According to r²SCAN, a Zn atom (bonded to 4 O at 1.94 to 2.10 Å) in amorphous mixed oxide of indium, gallium and zinc in the atomic proportions 1:1:2 (defect-free, quenched sample 6) (remark: such values missed their lab check; a learned potential made the glass; the sign means little, as η is near 1) has a ⁶⁷Zn C_Q of 17.4 MHz and an EFG asymmetry parameter η of 1.
At the r²SCAN level, an O atom (bonded to 3 In and 1 Zn; 3.67 Å from the defect) at interstitial H (charge +1; as a hydroxyl; nearest metals In at 2.4 Å, Zn at 2.5 Å, In at 2.6 Å, Zn at 2.9 Å and In at 3.2 Å) in amorphous indium-zinc oxide (5:1 In:Zn) (remark: such values missed their lab check; a learned potential made the glass) shows a ¹⁷O QCC (C_Q) of 2.69 MHz and an EFG asymmetry parameter η of 0.39.
According to r²SCAN, the Mo_i defect in HfO2 [Pca21] has a distance between Mo and its nearest neighbor O in the 0 charge state of 2.11 Å.
According to r2SCAN+rVV10, the etch step *TiCl2 + HCl(g) → *TiCl2-Cl + H (on 1 O) (HCl splitting its H-Cl bond) on surface-chlorinated rutile-type TiO2(110) with Cl areal densities of 2.6 nm⁻² (terminal) and 2.6 nm⁻² (bridging) (at a site where one Ti atom starts bonded to O at 1.83, O at 1.84, O at 1.96, O at 2.01, Cl at 2.47, Cl at 2.50 Å, 1.15 nm² cell) (remark: not checked against measurements; a higher saddle may lie on the way; includes the strain of a crowded layer; other bonds change too; sensitive to the slab's thickness; the product isn't quite the equation's; the saddle covers only a later part of the step; the saddle covers only part of the step) has an activation energy of the reverse reaction of 0.89 eV.
According to PBEsol, interstitial Cr in InGaZnO4 [P2/m] (with its cations ordered, in the lowest form on its migration path) (remark: depends on the cell's size; a rival form or path lies close; not checked against measurements) has an Ω_rel for q = +3 with E_F at the valence-band maximum of 27.3 Å3 and a relaxation volume for q = +3, E_F at the CBM of 37.3 Å3.
According to r2SCAN on r2SCAN+rVV10 geometries, a C atom (in C2H6In; bonded to 3 H and In; one of 2 alike) of reacted InMe3 (split into C2H6In (on O) and CH3 (on Al)) on amorphous Al2O3 with 7.2 OH per nm² (coverage 0.90 per nm²) (remark: one small patch, and a learned potential made the glass; the surface is metastable, as it has a lower form; other products may be lower) has a ground-state q_Bader(C) of -0.36 e, a C Bader charge (core-hole state, incl. hole charge) of -1.18 e, a Bader electrons gained by the adsorbate upon core-hole creation (overestimates the charge transfer) of 0.16 and a peak-to-peak variation of the initial-state carbon 1s shift among like atoms of 0.09 eV.
At the ωB97M-V/SMD//B3LYP-D4 with no outer waters level, the aqueous conversion of [TiF(OH)3(H2O)2] (distorted octahedral, singlet) to [TiF(OH)3(H2O)] (trigonal bipyramidal, singlet) (balanced by liquid water) (remark: not checked against measurements) shows a standard free energy change ΔG° at 25 °C of -4.7 kJ mol⁻¹.
According to r2SCAN+rVV10, the monoclinic P21/c phase of ZrO2 with 3.12 cat.% Ca, a compensating O-vacancy site fraction of 1.56% and an uncompensated one of 1.56% (stress-free, one quasi-random Zr31CaO62 cell) (remark: not checked against measurements) has a one third of the trace of the static dielectric tensor at fixed strain of 19.7, a direction-averaged optical permittivity of 5.03, a minimum principal static dielectric constant (clamped, constant strain) of 16.2, a middle principal static relative permittivity at fixed strain of 20.7 and a largest principal static ε_r at constant strain of 22.1.
At the RPBE level, Ag at the Σ9 (111)/(-1-15) asymmetric [1-10] tilt boundary of an fcc Cu bicrystal (one solute atom per 1.00 nm²) (remark: the same calculation in r2SCAN missed its lab check) shows an energy change on moving the solute from a substitutional site in bulk Cu to the most stable segregation site of -0.37 eV.
According to HSE06-D3//r2SCAN+rVV10, SiH4 adsorbed on GaN(0001), with three F for every four top Ga atoms (coverage 0.95 per nm², reacted: split into SiH3 (on F) and H (on Ga), 1 Si-H bond opened) (remark: not checked against measurements; the slab has an unscreened polarization field; other products may be lower) has a reactive adsorption energy relative to the gas-phase molecule (negative = exothermic) of -1.48 eV.
According to transition-state theory with Eckart tunneling on r2SCAN-D4//ωB97X-D3(BJ), the gas-phase silylation RhCp(CO)2 + SiH4 → Rh(SiH3)(CO)2 + CpH (remark: not checked against measurements; a lower saddle may exist) has a log10 k at 100 °C (high-pressure limit, k in cm³ molecule⁻¹ s⁻¹) of -30.7, a log10 k at 200 °C (high-pressure limit, k in cm³ molecule⁻¹ s⁻¹) of -27.0, a log10 k at 300 °C (high-pressure limit, k in cm³ molecule⁻¹ s⁻¹) of -24.6 and a log10 k at 400 °C (high-pressure limit, k in cm³ molecule⁻¹ s⁻¹) of -22.8.
At the PBE0-D3(BJ)//ωB97X-D3(BJ) level, the gas-phase reaction Hf(CH3O)3Cp + Si(OH)(CH3)(OSiH3)2 → Hf(OSi(CH3)(OSiH3)2)(CH3O)3 + CpH (second reactant: a molecular model of a silanol beside a methyl; surface modeled: a low-k organosilicate) (remark: not checked against measurements; another of the model's groups binds in the highest saddle, which may lie too low) shows an activation enthalpy ΔH‡ at 298 K for the singlet pathway from isolated reactants of 14.8 kJ mol⁻¹.
At the r²SCAN level, C54 TiSi2(001) under a thin melt-quenched TiN layer (layer of 45 atoms per nm², mean of 2 samples, 157 Å² surface cell, with a the shortest axis and c the longest) (remark: not checked against measurements; a learned potential made the layer; the bare face reconstructs in this cell; so thin a layer can crystallize, which makes the result depend on the cell) shows a k∥-conserving fraction of electron reflection of 0.34 and a probability of electron reflection into another band of 0.49.
According to B3LYP-D4/C-PCM with no outer waters, HS⁻ in water (singlet; ligand, in any protonation state: sulfide) has an internuclear distance between the most positively charged H and the S bonded to it of 1.350 Å and a zero point energy E_ZP of 15.7 kJ mol⁻¹.
According to r²SCAN, an O atom (bonded to 2 In, 1 Ga and 1 Zn at 1.85 to 2.35 Å) in amorphous mixed oxide of indium, gallium and zinc in the atomic proportions 2:2:1 (defect-free, quenched sample 3) (remark: such values missed their lab check; a learned potential made the glass) has a ¹⁷O QCC (C_Q) of -1.92 MHz and an EFG asymmetry parameter η of 0.53.
According to HSE06+rVV10 on r2SCAN+rVV10 geometries, single Re atom on free-standing ML 1T-SnS2 with a top-bottom S vacancy pair at the shortest possible separation (remark: the same calculation in r2SCAN+rVV10 missed its lab check; the top is a crossing of two electronic states) has an energy at the through-sheet saddle point with respect to an adatom on the defect-free sheet of 0.13 eV.
At the r2SCAN+rVV10 on rescaled rev-vdW-DF2 geometries level, substitutional Ru on one Al site 1.1 Å below the Al-terminated Al3Ta(110) surface (remark: the same calculation in rev-vdW-DF2 missed its lab check on pure metals) shows a substitution energy of Ru for Al relative to bulk Ru and bulk Al of 0.65 eV and an E_seg (vs. equivalent site 4.0 Å deep, negative when this site is preferred) of -0.69 eV.
At the rev-vdW-DF2 level, MoCl5 adsorbed on bare CoSi2(111), ending in a Si-Co-Si trilayer (coverage 0.91 per nm², reacted: split into MoCl3 (on Co and Si), Cl (on Co and Si) and Cl (on Si), 2 Mo-Cl bonds opened) (remark: not checked against measurements; other products may be lower) shows a reactive adsorption energy relative to the gas-phase molecule (negative = exothermic) of -4.64 eV.
According to rev-vdW-DF2, BH2OC(CH3)(CHC(CH3)(O)) adsorbed on Pt(111) has a ΔZPE of adsorption of -0.09 eV, a net Bader charge of the adsorbate of -0.10 e, a change in work function due to adsorption of one adsorbate per 1.29 nm² of -0.76 eV and a largest harmonic frequency of the adsorbed species of 3037 cm-1.
At the HSE06 level, the (Ge_Si–C_Si) defect complex in quartz (SiO2) [P3221] (charge -1, spin 1/2, about C1 symmetry, nucleus: O with 1 Si at 1.60 Å and 1 Ge at 1.81 Å, 1.81 Å from the atom with the most spin) (remark: this charge is never the stable one) shows an oxygen-17 hyperfine interaction tensor eigenvalue closest to zero of -52.4 MHz, a principal component of A(¹⁷O) with the second-largest magnitude of -52.6 MHz, a largest-magnitude principal value of the ¹⁷O hyperfine tensor of -70.5 MHz and a core-polarisation term of the isotropic ¹⁷O HFCC of 3.52 MHz.
At the r2SCAN+rVV10//rev-vdW-DF2 level, the elementary step SiCl2I2* → SiCl2I* + I* on the Si-terminated (011) surface of MnP-type RhSi (axes b < a < c) (remark: the same calculation in rev-vdW-DF2 missed its lab check) shows an activation barrier relative to the adsorbed reactant of 0.23 eV and a transition-state energy relative to the gas-phase reactant of -0.66 eV.
At the scalar-relativistic PBE0 level, an isolated system of one neutral carbon atom and one neutral yttrium atom (lowest electronic state found, relative to the separate atoms) (remark: not checked against measurements) shows an interaction energy at a separation of 0.125 Å of 10890.5 eV, an interaction energy at a separation of 0.15 Å of 7854.9 eV, an interaction energy at a separation of 0.2 Å of 4569.2 eV, an interaction energy at a separation of 0.25 Å of 2963.7 eV, an interaction energy at a separation of 0.3 Å of 1998.4 eV and an interaction energy at a separation of 0.35 Å of 1372.7 eV.
According to RPBE on r2SCAN+rVV10 geometries, single Ti atom on free-standing ML 1T-HfS2 with a top-bottom S vacancy pair at the shortest possible separation (remark: not checked against measurements; the highest hop lies on one face, not in the crossing) has a cross-layer diffusion barrier starting at the landing site of 1.93 eV.
According to PBE0-D3(BJ)//ωB97X-D3(BJ), gaseous BMe2(NHMe) (name: dimethyl(methylamino)borane) (remark: not checked against measurements) has an adiabatic ionization energy of 8.79 eV.
According to HISS, the Te_O defect in monoclinic ZrO2 [P21/c] (on the O site with 3 Zr neighbours at a mean 2.09 Å, net spin 1 μB at charge +3 and 0 μB at charge +2, in a metastable form at charge +3) (remark: it has rearranged away from the named sites; one charge is never the lowest (negative U)) has a mass-weighted structural difference ΔQ = (Σ m_i ΔR_i²)^½ between charge states +3 and +2 of 2.35 amu^½ Å and a largest shift in atomic position between the relaxed +3 and +2 charge states of 0.24 Å.
At the ωB97M-V//ωB97X-D3(BJ) level, the gas-phase ligand exchange TiF4 + AlI3 → TiF3I + AlFI2 (remark: not checked against measurements) shows a ΔH_rxn at 298 K of 11.5 kJ mol⁻¹, a Gibbs free energy change for the reaction at 100 °C and 1 bar of 2.1 kJ mol⁻¹, a Gibbs free energy change for the reaction at 200 °C and 1 bar of -0.8 kJ mol⁻¹, a Gibbs free energy change for the reaction at 300 °C and 1 bar of -3.6 kJ mol⁻¹ and a Gibbs free energy change for the reaction at 400 °C and 1 bar of -6.5 kJ mol⁻¹.
At the RPBE//r2SCAN+rVV10 level, the reaction N-H* + AlEt3 → N-AlEt2* + C2H6 (first ligand exchange) on NH2/H-terminated AlN(10-10), with one NH2 per surface Al and one H per surface N (0.93 nm² cell) (remark: r2SCAN+rVV10 missed its lab check on barriers) shows an activation energy from the adsorbed state of 1.32 eV, an E_TS relative to separated reactants of 1.29 eV and a reverse activation barrier measured from the adsorbed final state of 2.26 eV.
According to r2SCAN on r2SCAN+rVV10 geometries, the 180° domain wall on (11-20) in wurtzite Ga0.875Sc0.125N (the armchair inversion boundary, one random arrangement of 240 sites) (remark: not checked against measurements) has an E_DW of 320 mJ/m² and a mean barrier for uniform one-step translation of the domain wall without kinks or nuclei of 274 mJ/m².
According to r2SCAN + Landauer transport, the asymmetric 85° grain boundary (3 2 -5)/(-2 1 -13) in D023 Al3Zr (remark: this method missed its lab check on pure metals' clean boundaries; a form of nearly equal energy has another resistance) has a RA of 2.96 fΩ m², a mean electron reflection probability for incidence from the (3 2 -5) grain of 57.7 %, a mean electron reflection probability for incidence from the (-2 1 -13) grain of 48.5 % and an area-normalized Landauer conductance of 0.1793 ×10¹⁵ S/m².
According to r²SCAN, a Ga atom (bonded to 4 O; 3.14 Å from the defect) at an O vacancy holding one H (charge -1; as H on metal; the missing O was bonded to 2 Ga and 1 Zn; nearest metals Ga at 1.8 Å, Zn at 1.9 Å, Ga at 2.7 Å, Ga at 3.1 Å and Ga at 3.4 Å) in amorphous In-Ga-Zn oxide (In:Ga:Zn = 1:1:4) (remark: such values missed their lab check; a learned potential made the glass; it may ionize in a larger cell; metals trap two of the electrons, and in HSE06 such forms are almost never as stable as charge +1) has a ⁷¹Ga quadrupole coupling constant (C_Q) of -9.2 MHz and an EFG asymmetry parameter η of 0.78.
According to B3LYP-D4/C-PCM, the first transition state in the aqueous cleavage of the Si-N bond of Si(NHSiH3)3-NH2 (a cluster model of silicon nitride) by F⁻ with NH4⁺ (3 further explicit waters, etchant at 1 mol/L, its parts already together, associative path; at this point: Si-F forms) has a Si(central)–N(leaving) bond length of 1.831 Å, an abs(ν_imag) of 125 cm-1, a Si···F distance for the bond being formed of 2.261 Å and an angle of the bond being formed to the leaving-group bond of 77 deg.
According to PBEsol, La-substituted wurtzite GaN (33.3% cation-site substitution) (stress-free, one quasi-random Ga32La16N48 cell) (remark: the same calculation in r2SCAN+rVV10 missed its lab check) has a high-frequency dielectric constant perpendicular to the c axis of 7.60 and a high-frequency relative permittivity ε_∞ along c of 7.57.